compound  symmetry  system  theory  remark  result
molybdenum monocarbide  P-6m2  vacancy-mediated migration of calcium, Mo sublattice, paired with V_Mo, rich limits at the elemental references or the onset of spontaneous vacancy formation, other compounds not considered  optB86b-vdW on r2SCAN geometries  the same calculation in r2SCAN missed its lab check; diffusion in real samples may be far faster  Mo-rich activation energy for diffusion via equilibrium vacancies 8.47 eV; C-rich activation energy for diffusion via equilibrium vacancies 8.02 eV
Ni2Al3  P-3m1  vacancy-mediated migration of rhodium, Ni sublattice, paired with V_Ni, rich limits at the elemental references or the onset of spontaneous vacancy formation, other compounds not considered  PBEsol on r2SCAN geometries  the same calculation in r2SCAN missed its lab check; diffusion in real samples may be far faster  Ni-rich activation energy for diffusion via equilibrium vacancies 4.67 eV; Al-rich activation energy for diffusion via equilibrium vacancies 3.12 eV
Ru2Al3  I4/mmm  Zr migration by the vacancy mechanism, starting from Zr on Ru's site and a vacancy of Ru, whose lowest pair has Zr moved to Al's site, rich limits set by the pure elements or spontaneous vacancies, ignoring other compounds  optB86b-vdW on r2SCAN geometries  the same calculation in r2SCAN missed its lab check; diffusion in real samples may be far faster  Ru-rich activation energy for diffusion via equilibrium vacancies 5.05 eV; Al-rich activation energy for diffusion via equilibrium vacancies 3.38 eV
titanium disilicide  Cmcm  vacancy-mediated migration of lithium, on the Si site, paired with a V_Si, axes a < c < b, rich limits from the pure elements or spontaneous vacancy formation, competing phases ignored  optB86b-vdW on r2SCAN geometries  the same calculation in r2SCAN missed its lab check; diffusion in real samples may be far faster  Ti-rich activation energy for diffusion via equilibrium vacancies 0.82 eV; Si-rich activation energy for diffusion via equilibrium vacancies 1.67 eV
zirconium diboride  P6/mmm  vacancy-mediated migration of germanium, Zr sublattice, paired with V_Zr, rich limits at the elemental references or the onset of spontaneous vacancy formation, other compounds not considered  r2SCAN  this method missed its lab check; may not be converged with the cell's size; diffusion in real samples may be far faster  Zr-rich activation energy for diffusion via equilibrium vacancies 8.83 eV; B-rich activation energy for diffusion via equilibrium vacancies 5.63 eV
Nb4N3  I4/mmm  Si migration by the vacancy mechanism, on Nb's site, paired with a vacancy of Nb, rich limits set by the pure elements or spontaneous vacancies, ignoring other compounds  PBEsol on r2SCAN geometries  the same calculation in r2SCAN missed its lab check; diffusion in real samples may be far faster  Nb-rich activation energy for diffusion via equilibrium vacancies 5.57 eV; N-rich activation energy for diffusion via equilibrium vacancies 3.54 eV
niobium trialuminide  I4/mmm  vacancy-mediated migration of bismuth, Al sublattice, paired with V_Al, rich limits at the elemental references or the onset of spontaneous vacancy formation, other compounds not considered  RPBE on r2SCAN geometries  the same calculation in r2SCAN missed its lab check; diffusion in real samples may be far faster  Nb-rich activation energy for diffusion via equilibrium vacancies 1.74 eV; Al-rich activation energy for diffusion via equilibrium vacancies 2.29 eV
titanium trialuminide  I4/mmm  vacancy-mediated migration of rhodium, Rh_Al + V_Al start, lowest-energy pair with Rh on the Ti site, rich limits from the elemental phases or spontaneous vacancy formation, competing phases ignored  optB86b-vdW on r2SCAN geometries  the same calculation in r2SCAN missed its lab check; diffusion in real samples may be far faster  Ti-rich activation energy for diffusion via equilibrium vacancies 2.67 eV; Al-rich activation energy for diffusion via equilibrium vacancies 3.21 eV
Nb  Im-3m  Na migration by the vacancy mechanism, on Nb's site, paired with a vacancy of Nb  RPBE on r2SCAN geometries  the same calculation in r2SCAN missed its lab check on differences between solutes  Ea for diffusion, equilibrium cv 2.77 eV; Q at fixed vacancy concentration 0.15 eV
tantalum mononitride  P-62m  vacancy-mediated migration of iron, Ta sublattice, paired with V_Ta, rich limits at the elemental references or the onset of spontaneous vacancy formation, other compounds not considered  RPBE on r2SCAN geometries  the same calculation in r2SCAN missed its lab check; may not be converged with the cell's size; diffusion in real samples may be far faster  Ta-rich activation energy for diffusion via equilibrium vacancies 5.80 eV; N-rich activation energy for diffusion via equilibrium vacancies 3.84 eV
tantalum hemicarbide  P-3m1  vacancy-mediated migration of rhenium, Ta sublattice, paired with V_Ta, rich limits at the elemental references or the onset of spontaneous vacancy formation, other compounds not considered  RPBE on r2SCAN geometries  the same calculation in r2SCAN missed its lab check; a structure wasn't relaxed in its final electronic state; diffusion in real samples may be far faster  Ta-rich activation energy for diffusion via equilibrium vacancies 8.70 eV; C-rich activation energy for diffusion via equilibrium vacancies 7.71 eV
zirconium disilicide  Cmcm  vacancy-mediated migration of sodium, replacing Si, paired with a vacancy on the Si sublattice, axis lengths c < a < b, element-rich limits from the pure elements or spontaneous vacancy formation, ignoring other compounds  PBEsol on r2SCAN geometries  the same calculation in r2SCAN missed its lab check; diffusion in real samples may be far faster  Zr-rich activation energy for diffusion via equilibrium vacancies 1.21 eV; Si-rich activation energy for diffusion via equilibrium vacancies 2.35 eV
niobium mononitride  P-6m2  vacancy-mediated migration of cadmium, Nb sublattice, paired with V_Nb, rich limits at the elemental references or the onset of spontaneous vacancy formation, other compounds not considered  optB86b-vdW on r2SCAN geometries  the same calculation in r2SCAN missed its lab check; diffusion in real samples may be far faster  Nb-rich activation energy for diffusion via equilibrium vacancies 6.18 eV; N-rich activation energy for diffusion via equilibrium vacancies 3.51 eV
RuTi  Pm-3m  vacancy-mediated migration of iron, Ru sublattice, paired with V_Ru, rich limits at the elemental references or the onset of spontaneous vacancy formation, other compounds not considered  r2SCAN  this method missed its lab check; an upper bound; diffusion in real samples may be far faster  Ru-rich activation energy for diffusion via equilibrium vacancies 7.10 eV; Ti-rich activation energy for diffusion via equilibrium vacancies 5.41 eV
NiAl  Pm-3m  Os migration by the vacancy mechanism, on Ni's site, paired with a vacancy of Ni, rich limits set by the pure elements or spontaneous vacancies, ignoring other compounds  PBEsol on r2SCAN geometries  the same calculation in r2SCAN missed its lab check; diffusion in real samples may be far faster  Ni-rich activation energy for diffusion via equilibrium vacancies 4.81 eV; Al-rich activation energy for diffusion via equilibrium vacancies 3.69 eV
titanium monocarbide  Fm-3m  vacancy-mediated migration of yttrium, Ti sublattice, paired with V_Ti, rich limits at the elemental references or the onset of spontaneous vacancy formation, other compounds not considered  PBEsol on r2SCAN geometries  the same calculation in r2SCAN missed its lab check; an upper bound; a lower path may be missing; diffusion in real samples may be far faster  Ti-rich activation energy for diffusion via equilibrium vacancies 9.24 eV; C-rich activation energy for diffusion via equilibrium vacancies 8.57 eV